* In2Ga2Al3N7 [Cm, monoclinic]: DFT-PBEsol hole effective mass (harmonic mean over directions) 0.842 m₀, energy of mixing ΔE_mix (reference states: In4Al3N7 and Ga4Al3N7, both in space group Imm2) 10.11 meV per atom
* ordered In0.75Al0.25Sb [I-42m, tetragonal], cadmium replacing indium (site 2 of 2), site fraction 1/12: r2SCAN+D3(BJ)-ATM ΔE_sub 0.68 eV